Simulation summary

Compound, Symmetry, Case, Theory, Result, measured
HgCo2O4, Fd-3m, spin-unpolarized, r²SCAN, ρ 8.53 g/cc; cohesive energy per atom 4.06 eV atom⁻¹, -
Li2BeCl4, Ama2, -, GGA-PBE, ρ 1.68 g/cc; cohesive energy per atom 3.46 eV atom⁻¹, -
Li3VS4, I-42m, -, GGA-PBE, ρ 1.99 g/cc; decomposition energy ΔE_d (compound minus competing phases) 41 meV/atom; cohesive energy per atom 3.90 eV atom⁻¹, -
Ru7B3, P63mc, no spin, r²SCAN, ρ 10.84 g/cc; cohesive energy per atom 6.41 eV atom⁻¹; DOS(E_F) 0.81 per eV per atom, Ru7B3 (P63mc): density = 10.789 g/cm³ (X-ray)
Cs2AgFeBr6, R-3m, -, r2SCAN+rVV10, ρ 4.79 g/cc; decomposition energy ΔE_d (compound minus competing phases) 2 meV/atom; cohesive energy per atom 3.10 eV atom⁻¹, -
KLu2SbTe2, P-3m1, -, r²SCAN, ρ 6.58 g/cc; decomposition energy ΔE_d (compound minus competing phases) 8 meV/atom; cohesive energy per atom 4.22 eV atom⁻¹, -
FeOF, Pmn21, -, GGA-PBEsol, ρ 4.76 g/cc, "FeOF (rutile, P42/mnm): density = 4.56 g/cm³ (X-ray density, X-ray cell)"
CsMnF4, I4/mcm, -, GGA-PBE, ρ 3.42 g/cc; decomposition energy ΔE_d (compound minus competing phases) 55 meV/atom; cohesive energy per atom 4.14 eV atom⁻¹, -